## SrCa$_{2}$Cu$_{2}$ (space group P4/mbm), point defect $\mathrm{Y_{Sr}}$, site fraction 1/6
DFT-HSE06 results
remark: doubtful: it includes the strain energy of another functional's geometry
substitution energy: -0.18 eV

## WSi$_{5}$C$_{6}$ (space group P2), point defect $\mathrm{N_{C}}$ (next to 3 Si and 1 W), site fraction 1/12
BEEF-vdW results
remark: doubtful: it includes the strain energy of another functional's geometry
substitution energy: -0.30 eV

## In3P2As (space group P-4m2), Sn substituting for In (site 2 of 3), 1 in 24
DFT (LDA) results
remark: doubtful: it includes the strain energy of another functional's geometry
substitution energy: 0.91 eV

## Ti$_{2}$In$_{5}$ (space group P4/mbm), point defect $\mathrm{Ag_{Ti}}$, site fraction 1/8
DFT-r2SCAN results
substitution energy: 1.37 eV